DFT results

| Compound | Theory | Result |
|---|---|---|
| AlAs(111)A (F-43m) with a BaAgSb(0001) (P63/mmc) overlayer | r²SCAN+rVV10 | work of separation W_sep 0.60 J/m²; smallest cross-interface atomic separation 3.20 Å; interfacial dipole -1.84 eV |
| ThP(100) (Fm-3m) with a Pd(100) (Fm-3m) overlayer | r²SCAN+rVV10 | work of separation W_sep 3.60 J/m²; smallest cross-interface atomic separation 2.32 Å; work function of the film minus that of the substrate 2.24 eV |